compound, symmetry, case, functional, remark, result
the bcc Mo(110) / 12.5 H atoms per nm² / bcc Mo(110) junction, -, "listed from the bottom up, close-packed rows parallel", r²SCAN, this method missed its lab check; an idealized interface, W_sep (weakest cleavage plane) 4.20 J/m^2
"slab model of the tetragonal ZrO2 (101) surface (P42/nmc, free-standing, 5 cation layers)", -, "indexed on a 3.6 × 3.6 × 5.2 Å cell, with 2 × (O replaced by 2 F) on each face per 45 Å² cell", r2SCAN+rVV10, not checked against measurements, mean cation–O bond length for 4-coordinate O at the surface 2.26 Å; Bader partial charge averaged over surface oxygen atoms bridging 4 cations -1.35 e
Co(CH2CHCH2)(CO)(ads) → Co(CH2CHCH2)(ads) + CO(ads) on mixed-terminated (Co/Si) CoSi(100), -, -, rev-vdW-DF2, this method puts whole depositions too far uphill, reaction energy at infinite separation of the adsorbed species -0.12 eV
free pair of neutral tellurium and iodine atoms, -, "lowest electronic state found, the interaction energy over the bare nuclei's repulsion", scalar-relativistic r2SCAN, not checked against measurements, Coulomb screening factor for atoms 0.35 Å apart 0.0874; Coulomb screening factor for atoms 0.4 Å apart 0.0702; Coulomb screening factor for atoms 0.45 Å apart 0.0569; Coulomb screening factor for atoms 0.5 Å apart 0.0467; Coulomb screening factor for atoms 0.6 Å apart 0.0315; Coulomb screening factor for atoms 0.7 Å apart 0.0219
BaTaSe3, P63/mmc, r2SCAN structure, LAK + Boltzmann transport with a constant mean free path, "the same calculation in r2SCAN missed its lab check; without dispersion, so weakly bound layers or chains may lie too far apart; so anisotropic that a polycrystal's value can lie far from the mean", "weak-field ordinary Hall coefficient at 295 K with the magnetic field along the a axis -9.45 ×10⁻¹⁰ m³/C; ordinary Hall coefficient R0 in the low-field limit (T = 295 K, H ∥ c, negative for electrons) -75.3 ×10⁻¹⁰ m³/C; direction-averaged initial slope dρ_H/dB of the ordinary Hall resistivity at 295 K (negative if electron-like) -31.4 ×10⁻¹⁰ m³/C"
"acetic acid adsorbed on Ru(0001), with a full layer of H in fcc hollows", -, "coverage 0.99 per nm², intact", r2SCAN+rVV10, -, "E_def(surface) 0.00 eV; adsorbate contribution to the deformation energy 0.00 eV; interaction term of the adsorption energy, with adsorbate and surface in their deformed geometries -0.38 eV; non-local dispersion part of the adsorption energy -0.26 eV"
"fluorinated bixbyite Y2O3(111), with 3.1 F per nm²", -, "top Y atom (originally bonded to 3 O and 3 F) carrying 3 Cl (the surface has 3 F fewer), 1.94 nm² cell", r2SCAN+rVV10, a state may be metastable, Bader atomic charge of Y 2.15 e; total net charge on the ligands (Bader) -2.35 e; outward movement of the Y atom 0.01 Å; bond length from the Y atom to its nearest bonded surface atom 2.16 Å; residual coordination number of the Y atom to the surface 3
w-ZnO:Mg with Mg at 50% of cation sites, -, "(0001) film at +3% biaxial strain, one quasi-random Zn24Mg24O48 cell", r2SCAN+rVV10, not checked against measurements, cell length a 3.345 Å; lattice parameter c 4.890 Å
one Mn atom on free-standing graphene with a six-atom hole (one ring), -, -, r2SCAN+rVV10, this method missed its lab check, "E_sheet + E_free atom − E_sheet+atom at the most stable site 6.20 eV; formation energy at the most stable site, referenced to bulk Mn -2.74 eV; ΔE at the most stable site, relative to an adatom on the defect-free sheet -5.79 eV"
NiAl, Pm-3m, "under a constant hydrostatic tension of 2 GPa, in tension along [111], other stresses relaxed, stress and strain counted from the hydrostatic state", r²SCAN, -, Cauchy stress at 1% tensile strain 2.91 GPa; Cauchy stress at 2.5% tensile strain 6.83 GPa; Cauchy stress at 5% tensile strain 12.3 GPa; Cauchy stress at 7.5% tensile strain 16.5 GPa; Cauchy stress at 10% tensile strain 19.6 GPa
fourth intermediate in the aqueous cleavage of the Si-N bond of Si(OSiH3)2(NH2)-NHSiH3 (a cluster model of silicon oxynitride) by HF2⁻, -, "3 further explicit waters, etchant at 1 mol/L, associative path; at this point: adduct", B3LYP-D4/C-PCM, -, Si–N distance to the leaving group 2.026 Å
zinc-blende GaP, -, "As-on-Ga substitution (As_{Ga}), neutral", r2SCAN + T-matrix and Boltzmann transport, this method missed its lab check, number density of defects degrading the 300 K lattice thermal conductivity by 10% 4e+17 per cm³; number density of defects degrading the 300 K lattice thermal conductivity by 50% 1.2e+19 per cm³
a-Ga-Zn-O (cation ratio Ga:Zn = 2:1), -, "Ga atom (neighbours O at 1.82, 1.86 and 1.86 Å; H at 1.68 Å; nearest metal Zn at 2.91 Å; 1.68 Å from the defect) at an O vacancy holding one H (charge -1; as H on metal; the missing O was bonded to 3 Ga; nearest metals Ga at 1.9 Å, Ga at 1.9 Å, Ga at 2.3 Å, Zn at 3.2 Å and Ga at 3.3 Å)", HSE06 on r2SCAN geometries, "such values missed their lab check; a learned potential made the glass; metals trap two of the electrons, and in HSE06 such forms are almost never as stable as charge +1; the sign means little, as η is near 1", ⁷¹Ga quadrupole coupling constant (C_Q) -17.5 MHz; asymmetry ηQ of the quadrupole coupling tensor 1
CoSi2, Fm-3m, "fluorite-type structure, in tension along [110], other stresses relaxed", r²SCAN, not checked against measurements; in r2SCAN an instability sets in before the peak, critical engineering strain εc at peak tensile stress 16.2 %
a-SiO2 with an OH site density of 4.1 sites/nm², -, "reaction O-H* + AlMe3 → O-AlMe2* + CH4 (AlMe3 = trimethylaluminium) at a full inhibitor layer of bis(dimethylamino)dimethylsilane (bound by SiMe2(NMe2)2 + H* → SiC4H12N* + C2H7N; 2.1 per nm²), 1.45 nm² cell, gas at 10 Pa", transition-state theory on ωB97M-V//r2SCAN+rVV10, not checked against measurements; one patch of a glass that a learned potential made; the slab has a lower form; with estimated vibrations, "base-10 logarithm of the per-site net rate in s⁻¹ at 150 °C, assuming no competing reactions -2.5; base-10 logarithm of the per-site net rate in s⁻¹ at 250 °C, assuming no competing reactions -1.7; base-10 logarithm of the per-site net rate in s⁻¹ at 350 °C, assuming no competing reactions -1.7"
3rd TS for Si-O cleavage with HF2⁻(aq) as the etching species and the Si(OH)2F-OSi(OH)3 cluster standing in for SiO2, -, "3 further explicit waters, etchant at 1 mol/L, associative path; at this point: Si-O breaks", ωB97M-V/SMD//B3LYP-D4, -, Si-O Wiberg bond order (bond to the leaving group) 0.21; q_IAO(central Si) 2.01 e; leaving-oxygen IAO charge -0.90 e